Computed values

orthorhombic La3AuAg3 (space group #44), (100) surface plane, 5.6 Å thick
functional: DFT (r2SCAN)
average distance from each atom to its closest neighbor: 2.944 Å
geometric slab thickness excluding atomic radii: 3.916 Å
minimum nearest-neighbour distance: 2.774 Å

cubic YGaF6 (space group #225), (001) surface plane, 12.2 Å thick
functional: hybrid DFT (HSE06)
average distance from each atom to its closest neighbor: 1.915 Å
geometric slab thickness excluding atomic radii: 11.82 Å
minimum nearest-neighbour distance: 1.767 Å

In2GaP2As (space group P-3m1), (11-20) surface, 9.5 Å film
functional: DFT (r2SCAN)
average distance from each atom to its closest neighbor: 2.560 Å
geometric slab thickness excluding atomic radii: 8.396 Å
minimum nearest-neighbour distance: 2.359 Å

stannite CuZn2InS4, (100) surface plane, 10.8 Å thick
functional: DFT (r2SCAN)
average distance from each atom to its closest neighbor: 2.318 Å
geometric slab thickness excluding atomic radii: 10.71 Å
minimum nearest-neighbour distance: 2.158 Å

tetragonal Sc3HfCu2 (space group #123), (110) surface plane, 9.0 Å thick
functional: DFT (r2SCAN)
average distance from each atom to its closest neighbor: 2.693 Å
geometric slab thickness excluding atomic radii: 7.125 Å
minimum nearest-neighbour distance: 2.623 Å

Be2HgZnTe4 (space group P3m1), (11-20) surface, 10.4 Å film
functional: hybrid DFT (HSE06)
average distance from each atom to its closest neighbor: 2.510 Å
geometric slab thickness excluding atomic radii: 9.713 Å
minimum nearest-neighbour distance: 2.340 Å

CaY8 (space group I4/mmm), (110) surface, 7.5 Å film
functional: DFT (r2SCAN)
average distance from each atom to its closest neighbor: 3.451 Å
geometric slab thickness excluding atomic radii: 4.895 Å
minimum nearest-neighbour distance: 3.404 Å

hexagonal Co4PdNi (space group #187), (11-20) surface plane, 5.1 Å thick
functional: DFT-PBEsol
average distance from each atom to its closest neighbor: 2.373 Å
geometric slab thickness excluding atomic radii: 4.262 Å
minimum nearest-neighbour distance: 2.315 Å

monoclinic Al5P2As2Sb (space group #8), (010) surface plane, 4.0 Å thick
functional: hybrid DFT (HSE06)
average distance from each atom to its closest neighbor: 2.360 Å
geometric slab thickness excluding atomic radii: 3.245 Å
minimum nearest-neighbour distance: 2.285 Å

Ba2Sc2Sb2P (space group I4/mmm), (100) surface, 7.4 Å film
functional: DFT (r2SCAN)
average distance from each atom to its closest neighbor: 2.859 Å
geometric slab thickness excluding atomic radii: 5.404 Å
minimum nearest-neighbour distance: 2.469 Å

orthorhombic TiPdSi (space group #62), (010) surface plane, 5.6 Å thick
functional: DFT (r2SCAN)
average distance from each atom to its closest neighbor: 2.456 Å
geometric slab thickness excluding atomic radii: 3.933 Å
minimum nearest-neighbour distance: 2.341 Å

hexagonal YbCuBi (space group #186), (10-10) surface plane, 7.9 Å thick
functional: DFT (r2SCAN)
average distance from each atom to its closest neighbor: 2.750 Å
geometric slab thickness excluding atomic radii: 6.873 Å
minimum nearest-neighbour distance: 2.628 Å

tetragonal Pt5Ag (space group #123), (110) surface plane, 9.8 Å thick
functional: DFT (r2SCAN)
average distance from each atom to its closest neighbor: 2.741 Å
geometric slab thickness excluding atomic radii: 8.162 Å
minimum nearest-neighbour distance: 2.699 Å

trigonal Si4CGe3 (space group #156), (11-20) surface plane, 9.2 Å thick
functional: DFT (r2SCAN)
average distance from each atom to its closest neighbor: 2.186 Å
geometric slab thickness excluding atomic radii: 8.562 Å
minimum nearest-neighbour distance: 1.781 Å

Ni8Al (space group I4/mmm), (001) surface, 7.0 Å film
functional: DFT-PBEsol
average distance from each atom to its closest neighbor: 2.410 Å
geometric slab thickness excluding atomic radii: 5.328 Å
minimum nearest-neighbour distance: 2.398 Å

Sc4InSnC2 (space group P-6m2), (11-20) surface, 5.0 Å film
functional: DFT (r2SCAN)
average distance from each atom to its closest neighbor: 2.378 Å
geometric slab thickness excluding atomic radii: 3.141 Å
minimum nearest-neighbour distance: 2.117 Å